With GGA-PBEsol, we obtain for the band of the O-H stretch of hydrogen-bonded OH bonded to Hf and Si (one mode per cell) at the reacting site before the step O-HfCl3* + glycol → O-HfCl2(OCH2CH2OH)* + HCl (earlier: HfCl4 binds at O-H and loses Cl as HCl) on OH-terminated α-cristobalite SiO2(101) with 4.9 single Si-OH groups per nm² (lateral cell size 1.6 nm²) (remark: not checked against measurements; rough, from few k-points) a total in-plane IR intensity per cell (both components added) of 860 km/mol.
With r²SCAN ΔSCF on r²SCAN+rVV10 geometries, we obtain for a C atom (bonded to 2 O, and to O of the surface) of intact adsorbed CO2 on HfO2(001) (monoclinic, hydroxylated, bridging OH at 7.6 nm⁻²) (surface coverage 0.95 nm⁻²) (remark: its lab check passed, but had no case like this; a bond of the surface opens) a C 1s core ionization energy (relative to the vacuum level of the surface with no adsorbate, calibrated using one experimental peak) of 294.25 eV.